Computed values

* Br1 Cl2 Cs3 (space group P$\bar{3}$m1): r2SCAN0 theoretical bandgap 6.6 eV
* In2 S1 Si1 (space group R$\bar{3}$m): r2SCAN-L average volume per atom 22 Å3/atom
* C3 Ta1 V2 (space group P4/nmm): PBEsol average volume per atom 10 Å3/atom
* SrCaMgPAs (space group Cmc21): r2SCAN one-third of the trace of the high-frequency dielectric tensor 7.306, static refractive index n(0) averaged over directions 2.703
* Ag2 S1 Si1 Te2 (space group Cmc2$_1$): PET-OMat-S (machine-learned potential) enthalpy of formation -0.1 eV/atom
* Al1 Au1 Se4 Si1 (space group I$\bar{4}$): HSE06 theoretical smallest direct gap 2.559 eV, directionally averaged hole effective mass (harmonic mean) 0.938 m_e
* Pt1 Ta1 (space group P4/mmm): rMS-RPBEl enthalpy of formation -0.7 eV/atom
* Ga2 In1 Se2 Te1 (space group P3m1), +2.4% biaxial strain in the (0001) plane: HSE06+D3(BJ) average volume per atom 28 Å3/atom
* As1 Cl1 Mg4 Se2 (space group I4/mmm): PBE0 B$_0$ 54 GPa
* ordered In$_{0.8}$Al$_{0.2}$P$_{0.8}$As$_{0.2}$ (space group I$\bar{4}$m2), at 1 GPa: HSE06 average volume per atom 25 Å3/atom
* Ir1 Mo1 O6 Ru1 (space group P3m1), +1% biaxial strain in the (0001) plane, other dimensions held: PBEsol magnetic moment per atom 0.2 μ_B/atom
* Cu2 Ti3 (space group I4/mmm): EAM (force field) average volume per atom 15 Å3/atom